DFT results

* W vacancy near the interface of a-HfO2 on single-layer WS2, 3.1 Å into the monolayer WS2 from interface 2, at a site bonded to 6 S: HISS (remark: one site in one model; the carrier is trapped on other atoms nearby; not converged with the cell's size; the same calculation in HSE06 missed its lab check) transition level above valence band of monolayer WS2 (+2/+1) 0.58 eV, transition level above valence band of monolayer WS2 (+1/-1) 0.75 eV